compound	symmetry	case	theory	remark	bulk modulus K [GPa]
SrPtGa6	P4/mmm	-	r²SCAN	-	78
V2SiGe	#47	-	PET-OMAD-S (machine-learned potential)	-	170
TaPd6Sb	#123	-	GGA-PBEsol	-	194
Mg4La2NdCu4	#71	-	MACE-MPA-0 (machine-learned potential)	doubtful: it relaxed to a cell whose proportions differ from the given one's by over 8%	46
Ba3Nb2HfO9	#164	-	SevenNet-0 (machine-learned potential)	-	156
NiMgAs	#216	using the NiZnAs cell parameters	PET-OMat-S (machine-learned potential)	-	118
Al5N2Sb3	#8	-	PET-MAD-S 1.6 (machine-learned potential)	-	58
dicobalt boride (Co2B)	#194	-	MACE-MPA-0 (machine-learned potential)	-	215